binary-encounter-Bethe (BEB) theory on Hartree-Fock orbitals with an ωB97M-V threshold predicts that gaseous GeMe2(OH)2 (name: dihydroxydimethylgermane) (remark: not checked against measurements) has a σ$_{ion}$ (total, electron impact, 100 eV) of 11.9 Å², a σ$_{ion}$ (total, electron impact, 200 eV) of 9.66 Å², a σ$_{ion}$ (total, electron impact, 500 eV) of 5.78 Å² and a σ$_{ion}$ (total, electron impact, 1000 eV) of 3.53 Å².
transition-state theory on rev-vdW-DF2//r²SCAN+rVV10 gives (cyclopentadienyl)tris(dimethylamido)hafnium adsorbed on a full inhibitor layer of hexafluoroacetylacetone (enol) (bound by Hhfac → C5HO2F6* + ½ H2; 2.5 per nm²), less one molecule per cell, on clean Ru(0001) surface (supercell area 1.57 nm², p$_{gas}$ = 10 Pa) (remark: not checked against measurements; with estimated vibrations) a log10 θ$_{eq}$ of the intact molecule at 250 °C, neglecting reactions of 0.0.